DFT (LDA) predicts that Sc-substituted polar orthorhombic HfO<sub>2</sub> with Sc on 6.25% of cation sites and 1.56% of the O sites vacant to compensate it (Hf<sub>30</sub>Sc<sub>2</sub>O<sub>63</sub> SQS (one configuration), (111) film strained biaxially by -2%, collective polarization reversal, o-t-o path) (remark: the same calculation in r2SCAN+rVV10 missed its lab check; the tetragonal structure is no minimum here, so the path may pass by others; real films switch at far lower fields) has an intrinsic coercive field from the path's steepest slope (forward) of 13.6 MV/cm and an intrinsic coercive field from the path's steepest slope (backward) of 12.0 MV/cm. DFT (LDA) gives polar orthorhombic (Pca21) ZrO2 with Y on 6.25% of the cation sites and Nb on 6.25% of the cation sites ((001) film at +2% biaxial strain, one quasi-random Zr28Y2Nb2O64 cell, uniform polarization reversal with the polar and spacer layers swapping roles) (remark: the same calculation in r2SCAN+rVV10 missed its lab check; real films switch at far lower fields) an intrinsic coercive field from the path's steepest slope (forward) of 23.0 MV/cm and an intrinsic coercive field from the path's steepest slope (backward) of 27.6 MV/cm. DFT (LDA) predicts that Ba-substituted polar orthorhombic ZrO<sub>2</sub> with Ba on 6.25% of cation sites and 3.12% of the O sites vacant to compensate it (0% biaxially strained (111) film, disorder represented by a single Zr<sub>30</sub>Ba<sub>2</sub>O<sub>62</sub> SQS, concerted polarization flip via Pbcm as the oxygens pass between cations from one side of their plane to the other) (remark: the same calculation in r2SCAN+rVV10 missed its lab check; real films switch at far lower fields) has an intrinsic coercive field from the path's steepest slope (forward) of 17.3 MV/cm and an intrinsic coercive field from the path's steepest slope (backward) of 15.2 MV/cm. DFT (LDA) gives Sr/Nb co-substituted Pca2₁ HfO<sub>2</sub> (Sr on 6.25% of cation sites, Nb on 12.5% of cation sites) (zero stress, single Hf<sub>26</sub>Nb<sub>4</sub>Sr<sub>2</sub>O<sub>64</sub> SQS, homogeneous polarization switching via Pbcm, O ions crossing the cation planes) (remark: the same calculation in r2SCAN+rVV10 missed its lab check; real films switch at far lower fields) an intrinsic coercive field from the path's steepest slope (forward) of 15.3 MV/cm and an intrinsic coercive field from the path's steepest slope (backward) of 17.7 MV/cm. DFT (PBEsol) predicts that Pca2₁ ZrO<sub>2</sub> with 6.25% Nb on cation sites and 3.12% N on anion sites (zero external stress, single Zr<sub>30</sub>Nb<sub>2</sub>O<sub>62</sub>N<sub>2</sub> SQS cell, concerted ferroelectric switching via tetragonal geometry) (remark: the same calculation in r2SCAN+rVV10 missed its lab check; real films switch at far lower fields) has an intrinsic coercive field from the path's steepest slope (forward) of 9.0 MV/cm and an intrinsic coercive field from the path's steepest slope (backward) of 10.4 MV/cm. r2SCAN+rVV10 gives polar orthorhombic (Pca21) ZrO2 with Ca on 6.25% of the cation sites and Ta on 12.5% of the cation sites (stress-free, one quasi-random Zr26Ta4Ca2O64 cell, uniform polarization reversal with the polar and spacer layers swapping roles) (remark: this method missed its lab check; the saddle didn't fully converge; another path to the same state is lower; real films switch at far lower fields) an intrinsic coercive field from the path's steepest slope (forward) of 8.2 MV/cm and an intrinsic coercive field from the path's steepest slope (backward) of 10.0 MV/cm. DFT (PBEsol) predicts that Al/W co-substituted Pca2₁ ZrO<sub>2</sub> (Al on 6.25% of cation sites, W on 3.12% of cation sites) (zero external stress, single Zr<sub>29</sub>Al<sub>2</sub>WO<sub>64</sub> SQS cell, concerted ferroelectric switching via tetragonal geometry) (remark: the same calculation in r2SCAN+rVV10 missed its lab check; the tetragonal structure is distorted; real films switch at far lower fields) has an intrinsic coercive field from the path's steepest slope (forward) of 8.5 MV/cm and an intrinsic coercive field from the path's steepest slope (backward) of 6.6 MV/cm. DFT (r2SCAN) gives wurtzite AlN carrying Si on the cation sublattice at 8.33% site occupancy and C on the anion sublattice at 8.33% site occupancy (stress-free, one Al<sub>44</sub>Si<sub>4</sub>C<sub>4</sub>N<sub>44</sub> SQS, homogeneous ferroelectric reversal along the path through the layered-hexagonal nonpolar reference) (remark: the same calculation in r2SCAN+rVV10 missed its lab check; real films switch at far lower fields) an intrinsic coercive field from the path's steepest slope (forward) of 31.8 MV/cm and an intrinsic coercive field from the path's steepest slope (backward) of 32.2 MV/cm. DFT (PBEsol) predicts that Al/Nb co-substituted Pca2₁ HfO<sub>2</sub> (Al on 6.25% of cation sites, Nb on 6.25% of cation sites) ((001)-oriented film at -2% epitaxial strain, biaxial, one Hf<sub>28</sub>Al<sub>2</sub>Nb<sub>2</sub>O<sub>64</sub> special quasirandom structure, uniform switching in which polar layers become spacers and vice versa) (remark: the same calculation in r2SCAN+rVV10 missed its lab check; real films switch at far lower fields) has an intrinsic coercive field from the path's steepest slope (forward) of 16.6 MV/cm and an intrinsic coercive field from the path's steepest slope (backward) of 15.5 MV/cm. DFT (LDA) predicts that Ti-doped polar orthorhombic ZrO<sub>2</sub> (Pca2₁) with Ti on 12.5% of cation sites ((111)-oriented film at -2% epitaxial strain, biaxial, one Zr<sub>28</sub>Ti<sub>4</sub>O<sub>64</sub> special quasirandom structure, uniform switching in which polar layers become spacers and vice versa) (remark: the same calculation in r2SCAN+rVV10 missed its lab check; real films switch at far lower fields) has an intrinsic coercive field from the path's steepest slope (forward) of 9.7 MV/cm and an intrinsic coercive field from the path's steepest slope (backward) of 7.5 MV/cm. DFT (LDA) predicts that HfO<sub>2</sub> in the polar orthorhombic (Pca2₁) phase with anion-site N (3.12%) and compensating vacancies on 1.56% of the O sites ((111) film, biaxial strain of 0%, Hf<sub>32</sub>O<sub>61</sub>N<sub>2</sub> cell, uniform switching in which the structure passes through the tetragonal phase) (remark: the same calculation in r2SCAN+rVV10 missed its lab check; real films switch at far lower fields) has an intrinsic coercive field from the path's steepest slope (forward) of 16.4 MV/cm and an intrinsic coercive field from the path's steepest slope (backward) of 13.2 MV/cm. DFT (LDA) gives polar orthorhombic (Pca21) Hf0.5Zr0.5O2 with Mg on 6.25% of the cation sites and compensating vacancies on 3.12% of the O sites ((001) film at 0% biaxial strain, one quasi-random Hf15Zr15Mg2O62 cell, uniform polarization reversal with the polar and spacer layers swapping roles) (remark: the same calculation in r2SCAN+rVV10 missed its lab check; real films switch at far lower fields) an intrinsic coercive field from the path's steepest slope (forward) of 8.4 MV/cm and an intrinsic coercive field from the path's steepest slope (backward) of 1.4 MV/cm. r2SCAN+rVV10 predicts that wurtzite AlN with Mg on 25% of the cation sites and Hf on 25% of the cation sites, with the dopants confined to every second basal plane (stress-free, Al24Mg12Hf12N48 cell, uniform polarization reversal through the layered hexagonal structure) (remark: this method missed its lab check; real films switch at far lower fields) has an intrinsic coercive field from the path's steepest slope (forward) of 10.0 MV/cm and an intrinsic coercive field from the path's steepest slope (backward) of 10.0 MV/cm. DFT (PBEsol) predicts that wz-ZnO:Li,Al with 16.7% Li and 16.7% Al as percentages of all cation sites (stress-free, one Zn<sub>32</sub>Li<sub>8</sub>Al<sub>8</sub>O<sub>48</sub> SQS, homogeneous ferroelectric reversal along the path through the layered-hexagonal nonpolar reference) (remark: the same calculation in r2SCAN+rVV10 missed its lab check; real films switch at far lower fields) has an intrinsic coercive field from the path's steepest slope (forward) of 14.2 MV/cm and an intrinsic coercive field from the path's steepest slope (backward) of 16.3 MV/cm. DFT (PBEsol) predicts that Y-substituted polar orthorhombic Hf<sub>0.25</sub>Zr<sub>0.75</sub>O<sub>2</sub> with Y on 12.5% of cation sites and 3.12% of the O sites vacant to compensate it (zero external stress, single Zr<sub>21</sub>Hf<sub>7</sub>Y<sub>4</sub>O<sub>62</sub> SQS cell, concerted ferroelectric switching via tetragonal geometry) (remark: the same calculation in r2SCAN+rVV10 missed its lab check; a more distorted form of the stress-free polar phase is lower; real films switch at far lower fields) has an intrinsic coercive field from the path's steepest slope (forward) of 7.2 MV/cm and an intrinsic coercive field from the path's steepest slope (backward) of 7.2 MV/cm. r2SCAN+rVV10 gives Pca2₁ Hf<sub>0.5</sub>Zr<sub>0.5</sub>O<sub>2</sub> with 6.25% Al on cation sites and 3.12% F on anion sites (zero external stress, single Hf<sub>15</sub>Zr<sub>15</sub>Al<sub>2</sub>O<sub>62</sub>F<sub>2</sub> SQS cell, concerted ferroelectric switching via tetragonal geometry) (remark: this method missed its lab check; the tetragonal structure is distorted; real films switch at far lower fields) an intrinsic coercive field from the path's steepest slope (forward) of 10.9 MV/cm and an intrinsic coercive field from the path's steepest slope (backward) of 11.0 MV/cm. DFT (r2SCAN) gives Y-substituted polar orthorhombic HfO<sub>2</sub> with Y on 6.25% of cation sites and 1.56% of the O sites vacant to compensate it (Hf<sub>30</sub>Y<sub>2</sub>O<sub>63</sub> SQS (one configuration), (001) film strained biaxially by -1%, collective polarization reversal, o-t-o path) (remark: the same calculation in r2SCAN+rVV10 missed its lab check; real films switch at far lower fields) an intrinsic coercive field from the path's steepest slope (forward) of 14.9 MV/cm and an intrinsic coercive field from the path's steepest slope (backward) of 12.8 MV/cm. DFT (LDA) predicts that Pca2₁ Hf<sub>0.5</sub>Zr<sub>0.5</sub>O<sub>2</sub> with 6.25% Sc on cation sites and 3.12% Cl on anion sites (zero external stress, single Hf<sub>15</sub>Zr<sub>15</sub>Sc<sub>2</sub>O<sub>62</sub>Cl<sub>2</sub> SQS cell, concerted ferroelectric switching via tetragonal geometry) (remark: the same calculation in r2SCAN+rVV10 missed its lab check; the tetragonal structure is distorted; real films switch at far lower fields) has an intrinsic coercive field from the path's steepest slope (forward) of 19.5 MV/cm and an intrinsic coercive field from the path's steepest slope (backward) of 16.1 MV/cm. r2SCAN+rVV10 predicts that Y/Ta co-substituted Pca2₁ HfO<sub>2</sub> (Y on 6.25% of cation sites, Ta on 6.25% of cation sites) ((001)-oriented film at 0% epitaxial strain, biaxial, one Hf<sub>28</sub>Y<sub>2</sub>Ta<sub>2</sub>O<sub>64</sub> special quasirandom structure, uniform switching in which polar layers become spacers and vice versa) (remark: this method missed its lab check; real films switch at far lower fields) has an intrinsic coercive field from the path's steepest slope (forward) of 15.7 MV/cm and an intrinsic coercive field from the path's steepest slope (backward) of 15.4 MV/cm.